First-principles data

Task: estimate the HSE06 result for tetragonal magnesium boronitride (P4/mmm) (remark: without LO-TO splitting).
Answer: highest-frequency Γ mode without LO–TO splitting 1798 cm-1

Task: estimate the BEEF-vdW result for LiZnAs (R-3m).
Answer: V/N 21.4 Å³/atom

Q: What does r2SCAN+D3(BJ) give for NaLiH4O2BrI (Pm) (at 2 GPa)?
A: The theoretical E$_g$^dir is 4.668 eV.

Q: What does HSE06 give for orthorhombic Ag$_2$SiSeTe$_2$ (Cmc2$_1$)?
A: The theoretical E$_g$^dir is 1.426 eV.

Q: What does PBEsol give for cubic calcium dibromide (Fm-3m)?
A: The static dielectric constant is 11.0.

Q: What does HSE06 give for orthorhombic ordered Ta$_{0.5}$Nb$_{1.5}$Ni (Amm2)?
A: The N(E) within ~0.2 eV of E$_F$ is 0.632 states/eV per atom.

Task: estimate the r2SCAN result for orthorhombic In$_2$NAs (Pmc2$_1$) (same cell size and shape as In$_2$NP).
Answer: average nearest-neighbor distance 2.262 Å and average distance from the As site to its 4 nearest neighbors 2.566 Å

Task: estimate the rVV10 result for monoclinic ordered GeS$_{0.5}$Se$_{1.5}$ (Cm).
Answer: frequency of the lowest Γ-point optical mode (negative values denote imaginary frequencies) 59.49 cm-1

Task: estimate the r2SCAN+rVV10+SOC result for rhombohedral CsNa$_2$InCl$_6$ (R3).
Answer: theoretical E$_g$^dir 4.103 eV

Q: What does r2SCAN give for delafossite copper aluminum dioxide (R-3m) (+3% isotropic strain within the (10-10) plane)?
A: The total energy per atom referenced to zero strain is 25.67 meV/atom and the direction-averaged in-plane stress σ$_{ip}$ (positive for tension) is 13.06 GPa.

Task: estimate the AM05 result for tetragonal SrMgAgSn$_2$ (I-4m2) (-3% [001] uniaxial strain).
Answer: V/N 25.7 Å³/atom

Q: What does PBEsol give for tetragonal CrGe$_2$ (I4/mmm)?
A: The frequency of the lowest Γ-point optical mode (negative values denote imaginary frequencies) is 194.7 cm-1.